When SbB4P5 in R3m is calculated with MS-B86bl, the DOS within ~0.2 eV of E_F is 0.094 states/eV per atom.